{"formula": "hexagonal TiCu2 intermetallic", "sg": "P6/mmm", "case": "(10-10) surface plane, 7.3 Å slab", "xc": "HSE06", "computed VBM–CBM gap [eV]": 0.00}
{"formula": "Sc3NiZn2", "sg": "P4/mmm", "xc": "r2SCAN", "computed VBM–CBM gap [eV]": 0.00}
{"formula": "orthorhombic Pu (plutonium)", "sg": "Fddd", "case": "(100) surface plane, 9.6 Å slab", "xc": "r2SCAN", "computed VBM–CBM gap [eV]": 0.00, "experimental value": "bulk Pu (γ, orthorhombic, Fddd): band gap 0 eV (metallic, no gap)"}
{"formula": "NbW2Mo", "sg": "Fm-3m", "case": "(110) surface, 9.0 Å film", "xc": "SOGGA", "computed VBM–CBM gap [eV]": 0.00}
{"formula": "triclinic cesium selenide CsSe3", "sg": "P-1", "xc": "PBEsol", "computed VBM–CBM gap [eV]": 0.76}
{"formula": "tetragonal Ag2AlBSe4", "sg": "I-4", "xc": "r2SCAN", "computed VBM–CBM gap [eV]": 1.84}
{"formula": "tetragonal titanium platinum silicide Ti2PtSi2", "sg": "P4/mbm", "xc": "HSE06", "computed VBM–CBM gap [eV]": 0.00}
{"formula": "tetragonal copper germanide Cu2Ge", "sg": "P4/nmm", "xc": "r2SCAN", "computed VBM–CBM gap [eV]": 0.00}